DFT results

With HSE06 on r2SCAN geometries, we obtain for ZnO (P63mc) with F on 2.08% of the O sites (8.8×10²⁰ cm⁻³) (periodic array of neutral dopants, at the undoped r2SCAN lattice, no spin-orbit coupling) (remark: not checked against measurements) a shift of the valence band edge on doping (aligned at the host's cores) of -0.024 eV, a spectral weight kept by the valence band edge of 95 %, a share of the valence band edge on F of 0.1 %, a shift of the conduction band edge on doping (aligned at the host's cores) of -0.148 eV, a spectral weight kept by the conduction band edge of 99 % and a share of the conduction band edge on F of 0.5 %.
With DFT-r2SCAN, we obtain for an In atom (bonded to 4 O and 1 H; to 5 O without the defect; 1.98 Å from the defect) at an O vacancy holding two H (charge 0; as two H on metals; the missing O was bonded to 2 In and 1 Ga; nearest metals Ga at 1.7 Å, In at 2.0 Å, In at 2.4 Å, Ga at 3.3 Å and Zn at 3.8 Å) in amorphous InGaZnO4 of low density (4.75 g/cm³) (remark: not checked against measurements; a learned potential made the glass; with the core hole its sign may differ) an initial-state In 1s binding-energy shift (relative to its element's mean in the defect-free film) of 0.27 eV and an initial-state In 1s binding-energy shift (relative to the same atom without the defect) of 0.55 eV.
With DD-RSH-CAM + a hydrogenic model with r2SCAN's band mass, we obtain for B on N's site in wurtzite InN (P63mc) (remark: an unsure finite-size correction; this method missed its lab check) a transition level above valence band (+2/+1) of 0.66 eV, a transition level below conduction band (+2/+1) of 0.02 eV, a transition level above valence band (+1/0) of 0.68 eV and a transition level below conduction band (+1/0) of 0.00 eV.
With ωB97M(2)//PBE0-D3(BJ), we obtain for the gas-phase reaction PCl3 + NH3 → PCl2(NH2) + HCl (remark: not checked against measurements; the barrier from the reactants' complex may be much higher) an activation enthalpy at 298 K (one step, from separated reactants) of 38.1 kJ/mol.
With r2SCAN+rVV10//rev-vdW-DF2, we obtain for the loss of hydrogen from SiHOCH(CH2N(CH3)2)(CH3)* to form SiOCH(CH2N(CH3)2)(CH3)* and H* on the Si-terminated (111) facet of NiSi2 (remark: not checked against measurements) a reaction energy (each species adsorbed separately) of -0.09 eV.
Calculations on a Ga atom (bonded to 4 O; 3.45 Å from the defect) at interstitial H (charge -1; as H on metal; nearest metals Ga at 1.5 Å, Ga at 2.9 Å, Ga at 2.9 Å, Ga at 3.0 Å and Ga at 3.0 Å) in amorphous Ga2O3 with DFT-r2SCAN (remark: such values missed their lab check; a learned potential made the glass; usually not the lowest form at this charge; includes a lasting rearrangement of the glass) yield a quadrupole coupling C_Q of ⁷¹Ga of -20.5 MHz and a field-gradient asymmetry η of 0.39.
Calculations on the point defect Cu_Si in quartz (SiO2) (P3221) (charge 0, spin 3/2, about C2 symmetry, nucleus: Cu with 4 O at 1.78 to 1.79 Å, part of the defect and with the most spin) with PBEsol on HSE06 geometries (remark: transition-metal guests' couplings missed their lab check; the orbital term is left out, and may be large) yield an axial ⁶³Cu hyperfine coupling b (A∥ = a + 2b) of 1.51 MHz.
With PBEsol ΔSCF on r2SCAN geometries, we obtain for the point defect V_N in beta-Si3N4 (P63/m) (charge -3, on the N site with 3 Si at 1.73 to 1.74 Å, atom: N with 3 Si at 1.67 to 1.87 Å, 3.0 Å from the defect) (remark: such values missed their lab check) a core-level N 1s binding-energy shift (relative to the same site in the perfect crystal) of -2.43 eV and a core-level N 1s binding-energy shift (relative to the mean over N's sites in the perfect crystal) of -2.33 eV.
Calculations on the etch step (*Si)2(*SiF)SiF + CF2(g) → (*Si)2SiF-CF2-*SiF (CF2 inserting into the Si-Si dimer bond) on fluorine-passivated Si(100)-2×1 surface with one fluorine atom on each dimer atom (1.18 nm² surface cell) with transition-state theory on HSE06-D3(BJ)//r2SCAN+rVV10 with a ωB97M-V cluster correction (remark: r2SCAN+rVV10 missed its lab check on barriers; a barrierless path may exist) yield a log10 of the rate of crossing the barrier in s⁻¹ (from the gas at 1 Torr, per free site, 25 °C) of -0.3, a log10 of the rate of crossing the barrier in s⁻¹ (from the gas at 1 Torr, per free site, 250 °C) of 0.6, a log10 of the rate of crossing the barrier in s⁻¹ (from the gas at 1 Torr, per free site, 600 °C) of 1.2, a log10 of the rate constant of crossing the barrier in s⁻¹ (from the adsorbed state, 25 °C) of 6.5, a log10 of the rate constant of crossing the barrier in s⁻¹ (from the adsorbed state, 250 °C) of 9.0 and a log10 of the rate constant of crossing the barrier in s⁻¹ (from the adsorbed state, 600 °C) of 10.3.
Calculations on InAs:Te (F-43m, N_Te = 6.6×10²⁰ cm⁻³, 3.7% of As sites) (periodic dopant array, charge state q = 0, cell fixed to the undoped r2SCAN+rVV10 lattice, no SOC) with LAK on r2SCAN geometries (remark: not checked against measurements) yield a shift of the valence band edge on doping (aligned at the host's cores) of -0.058 eV, a spectral weight kept by the valence band edge of 99 %, a share of the valence band edge on Te of 2.6 %, a shift of the conduction band edge on doping (aligned at the host's cores) of -0.026 eV, a spectral weight kept by the conduction band edge of 99 % and a share of the conduction band edge on Te of 1.1 %.
Calculations on one Ni atom on free-standing graphene with a single C vacancy under 6% biaxial tensile strain with HSE06+rVV10 on r2SCAN+rVV10 geometries (remark: the same calculation in r2SCAN+rVV10 missed its lab check) yield a binding energy (at its deepest site, against the free atom, positive if bound) of 6.36 eV and an energy relative to an adatom on the pristine sheet (at its deepest site) of -5.13 eV.
With r2SCAN+rVV10//rev-vdW-DF2, we obtain for the reaction CoCp(CO)* → Co(CO)* + (Cp)* on Co(0001) (remark: the same calculation in rev-vdW-DF2 missed its lab check; the saddle has no imaginary mode on a rigid slab; its magnetic state may differ from rev-vdW-DF2's; the barrier may be far too high, as the path may not begin at the reactant's lowest pose) an activation barrier from the adsorbed reactant of 0.73 eV.
With transition-state theory on HSE06-D3(BJ)//r2SCAN+rVV10, we obtain for the reaction BH3(g) → BH2* + H* (dissociative adsorption; BH2 goes to the Ge atom and H to the Sn atom) at neighbouring atoms of two dimers in one row (bare Ge and bare Sn) on clean Ge(001)-(2×1) (2.56 nm² surface cell) (remark: r2SCAN+rVV10 missed its lab check on barriers; a higher saddle may lie on the way) a log10 of the rate of crossing the barrier in s⁻¹ (from the gas at 1 Torr, per free site, 400 °C) of 4.8, a log10 of the rate of crossing the barrier in s⁻¹ (from the gas at 1 Torr, per free site, 500 °C) of 4.5, a log10 of the rate constant of crossing the barrier in s⁻¹ (from the adsorbed state, 300 °C) of 4.0, a log10 of the rate constant of crossing the barrier in s⁻¹ (from the adsorbed state, 400 °C) of 5.4 and a log10 of the rate constant of crossing the barrier in s⁻¹ (from the adsorbed state, 500 °C) of 6.4.
Calculations on the reaction Ru(EtCp)2 → C14H17Ru* + H* (by C-H scission; Ru(EtCp)2 = bis(ethylcyclopentadienyl)ruthenium) on W(110) (clean surface) (1.13 nm² slab cell, gas phase at 10 Pa) with transition-state theory on r2SCAN+rVV10 (remark: this method missed its lab check on sticking probabilities; crowded by its periodic images; the adsorbed molecule has a nearly broken bond) yield a Arrhenius activation energy of the reaction from the adsorbed state (250 °C) of 0.25 eV, a log10 of the prefactor of the reaction from the adsorbed state in s⁻¹ (250 °C) of 13.3 and a log10 of the rate constant of the reaction from the adsorbed state in s⁻¹ (250 °C) of 10.9.
With transition-state theory with Eckart tunneling on ωB97M-V//ωB97X-D3(BJ), we obtain for the gas-phase ligand-exchange reaction AlF3 + Zn(C2H5)2 → Al(C2H5)F2 + Zn(C2H5)F (remark: not checked against measurements; in ωB97M-V at 300 °C it's limited by the products' separation, so only an upper bound; part of the path wasn't followed, so the barrier may be higher; overstated, as the saddle lies below the reactants; the pair may be trapped as a complex) a log10 of the rate constant in cm³ molecule⁻¹ s⁻¹ (100 °C, high-pressure limit) of -15.6, a log10 of the rate constant in cm³ molecule⁻¹ s⁻¹ (200 °C, high-pressure limit) of -14.1, a log10 of the rate constant in cm³ molecule⁻¹ s⁻¹ (300 °C, high-pressure limit) of -13.1 and a log10 of the rate constant in cm³ molecule⁻¹ s⁻¹ (400 °C, high-pressure limit) of -12.4.
With r2SCAN+rVV10, we obtain for orthorhombic Pca2₁ Hf0.5Zr0.5O2 ((111) film biaxially strained by -1%, one Hf16Zr16O64 SQS, P reversal in 32 f.u., lowest path found, path unconstrained) a volume per cation site (at the transition state) of 33.37 Å³ and a theoretical band gap (at the transition state) of 4.66 eV.